monoclinic Ni₂GeSi (No. 11) was studied in PBE, where its cell parameter a equals 5.293 Å, its lattice parameter b equals 3.402 Å, its c equals 5.768 Å, its density ρ equals 6.974 g/cm3, its mean nearest-neighbour distance equals 2.316 Å and its lattice angle β of the conventional cell equals 90.08 °. Within r2SCAN, a sheet of InGaSe2 is found to have a cell parameter a of 3.893 Å, a lattice parameter b of 10.55 Å and a distance between the outermost atomic planes of 3.264 Å.